Q: What does PET-OMAD-S (machine-learned potential) give for TiTa2SnC4 (R3m, No. 160)?
A: The lowest optical phonon at the zone centre (negative if imaginary) is 80.11 cm⁻¹.

Q: What does MACE-MPA-0 (machine-learned potential) give for In2Ga3Al2P7 (R3m)?
A: The lowest optical phonon at the zone centre (negative if imaginary) is 38.07 cm⁻¹.

Task: estimate the PET-OMat-S (machine-learned potential) result for AlCoF6 (R-3, No. 148).
Answer: lowest optical phonon at the zone centre (negative if imaginary) 108.7 cm⁻¹

Q: What does PET-OMAD-S (machine-learned potential) give for Cd2Sn2HgTe5 (Cm)?
A: The lowest optical phonon at the zone centre (negative if imaginary) is 27.86 cm⁻¹.